According to MS-PBEl, TaTe2H [R3m] (remark: doubtful: it includes the strain energy of another functional's geometry) has a ΔH_f of -0.38 eV atom⁻¹.
According to DFT (PBEsol), SnGeO4 [Cmmm] has a ΔH_f of -1.74 eV atom⁻¹.
According to HSE06 hybrid DFT, TiMoSi3C5 [P3m1] (remark: doubtful: it includes the strain energy of another functional's geometry) has a ΔH_f of 0.04 eV atom⁻¹.
At the HSE06 hybrid DFT level, Ba2Ag3Ga [Pmm2] shows a ΔH_f of -0.29 eV atom⁻¹.
At the DFT-LDA level, Ga4PN2Sb [Pm] shows a ΔH_f of -0.27 eV atom⁻¹.
At the SOGGA level, ScSb3S6 [R-3] shows a ΔH_f of -0.62 eV atom⁻¹.
According to r2SCAN meta-GGA, SnHgS2 [R3m] has a ΔH_f of -0.24 eV atom⁻¹.
According to DFT-LDA, RbBi2 [Fd-3m] has a ΔH_f of -0.33 eV atom⁻¹.